First-principles data

IrScGe in #62, negative charge carriers (e⁻) by HSE06 + SOC -> (PF/τ)_max (300 K) 8.9 ×10¹⁰ W/(m K² s), (PF/τ)_max (600 K) 24 ×10¹⁰ W/(m K² s), (PF/τ)_max (900 K) 27 ×10¹⁰ W/(m K² s)
TiV3O9 in Cc by r2SCAN+U (remark: without LO-TO splitting) -> ω<sub>max</sub>(Γ) 1009 cm-1
thenardite (Na<sub>2</sub>SO<sub>4</sub>) in #70, negative charge carriers (e⁻) by r2SCAN + SOC -> (PF/τ)_max (300 K) 3.0 ×10¹⁰ W/(m K² s), (PF/τ)_max (600 K) 8.5 ×10¹⁰ W/(m K² s), (PF/τ)_max (900 K) 15 ×10¹⁰ W/(m K² s)
Ir<sub>3</sub>VY<sub>2</sub> in #166 by PBEsol + SOC -> square root of the mean-square Fermi velocity 0.41 ×10⁶ m/s, electron–phonon coupling-weighted log-average phonon energy ħω_log 18 meV, coupling-weighted RMS phonon energy 21 meV, λ⟨(ħω)²⟩ 150 meV², energy below which phonons contribute 50% of the EPC constant λ 18 meV, phonon cutoff energy 35 meV
beta-InSe by HSE06 + SOC -> intrinsic electron or hole concentration at 600 K 1.2e+14 per cm³, intrinsic electron or hole concentration at 900 K 1.1e+16 per cm³
W<sub>2</sub>CuYO<sub>8</sub> in #13 by r2SCAN -> root-mean-square displacement of Y along one axis at 0 K 0.039 Å, root-mean-square displacement of Cu along one axis at 0 K 0.053 Å, root-mean-square displacement of W along one axis at 0 K 0.029 Å, root-mean-square displacement of O along one axis at 0 K 0.058 Å
TiNb3O6 in R-3 by r2SCAN+U + SOC (remark: The undoped crystal's own electrons and holes change the coefficient by 10 μV/K or more up to 10¹⁸ per cm³ at 600 K and up to 10²⁰ at 900 K, and the second set's often at heavier doping and lower temperature too. Those values hang on the gap, and on giving electrons and holes the same relaxation time. HSE06 gives these bands a gap of 1.36 eV) -> intrinsic electron or hole concentration at 600 K 5.8e+17 per cm³, intrinsic electron or hole concentration at 900 K 1.1e+19 per cm³
europium nickel arsenide EuNi$_{2}$As$_{2}$ in I4/mmm by r2SCAN -> root mean square atomic displacement (Eu, ∥ c, 298 K) 0.086 Å, u<sub>rms</sub>,⊥c(Eu, 298 K) 0.080 Å, root mean square atomic displacement (Ni, ∥ c, 298 K) 0.100 Å, u<sub>rms</sub>,⊥c(Ni, 298 K) 0.121 Å, root mean square atomic displacement (As, ∥ c, 298 K) 0.093 Å, u<sub>rms</sub>,⊥c(As, 298 K) 0.096 Å
BaCu<sub>4</sub>TiO<sub>17</sub>P<sub>4</sub> in #90 by r2SCAN -> specific heat c<sub>v</sub> at 298 K 0.541 kJ/(kg K)
rock-salt RbI in Fm-3m, holes by HSE06 + SOC -> (PF/τ)_max (300 K) 9.6 ×10¹⁰ W/(m K² s), (PF/τ)_max (600 K) 25 ×10¹⁰ W/(m K² s), (PF/τ)_max (900 K) 34 ×10¹⁰ W/(m K² s)
Ba3MgPt2O9 in P-3m1 by r2SCAN -> root mean square atomic displacement (Ba, ∥ c, 298 K) 0.074 Å, u<sub>rms</sub>,⊥c(Ba, 298 K) 0.074 Å, root mean square atomic displacement (Mg, ∥ c, 298 K) 0.075 Å, u<sub>rms</sub>,⊥c(Mg, 298 K) 0.076 Å, root mean square atomic displacement (Pt, ∥ c, 298 K) 0.050 Å, u<sub>rms</sub>,⊥c(Pt, 298 K) 0.051 Å
quadruple perovskite Fe<sub>4</sub>Cu<sub>3</sub>DyO<sub>12</sub> by r2SCAN+U and PBEsol+U -> ion-clamped dielectric constant 15.3, ε<sub>ion</sub> 23.3, refractive index (RI) 3.91, refractive index anisotropy (Δn) 0.000, reflectance in the transparent region below the gap 0.352, α<sub>e</sub> 39.4 Å³ per formula unit
cubic YOF in F-43m, holes by r2SCAN + SOC -> thermopower at 600 K for a doping level of 1e+18 cm⁻³ 959 uV/K, thermopower at 600 K for a doping level of 1e+19 cm⁻³ 760 uV/K, thermopower at 600 K for a doping level of 1e+20 cm⁻³ 562 uV/K, thermopower at 600 K for a doping level of 1e+21 cm⁻³ 365 uV/K
Sr-åkermanite (MgSr<sub>2</sub>Si<sub>2</sub>O<sub>7</sub>) in #113, hole-type charge carriers by r2SCAN + SOC -> thermopower at 900 K for a doping level of 1e+18 cm⁻³ 852 uV/K, thermopower at 900 K for a doping level of 1e+19 cm⁻³ 654 uV/K, thermopower at 900 K for a doping level of 1e+20 cm⁻³ 456 uV/K, thermopower at 900 K for a doping level of 1e+21 cm⁻³ 257 uV/K
BiInSe3 in R3m, holes by r2SCAN + SOC (remark: The undoped crystal's own electrons and holes change the coefficient by 10 μV/K or more up to 10¹⁸ per cm³ at 600 K and up to 10¹⁹ at 900 K, and the second set's often at heavier doping and lower temperature too. Those values hang on the gap, and on giving electrons and holes the same relaxation time. r2SCAN usually makes a gap too narrow. HSE06 gives these bands a gap of 0.64 eV) -> thermopower at 300 K for a doping level of 1e+18 cm⁻³ 402 uV/K, thermopower at 300 K for a doping level of 1e+19 cm⁻³ 207 uV/K, thermopower at 300 K for a doping level of 1e+20 cm⁻³ 77 uV/K, thermopower at 300 K for a doping level of 1e+21 cm⁻³ 47 uV/K
BiGeF7 in P21, holes by HSE06 + SOC -> thermopower at 300 K for a doping level of 1e+18 cm⁻³ 531 uV/K, thermopower at 300 K for a doping level of 1e+19 cm⁻³ 335 uV/K, thermopower at 300 K for a doping level of 1e+20 cm⁻³ 153 uV/K, thermopower at 300 K for a doping level of 1e+21 cm⁻³ 46 uV/K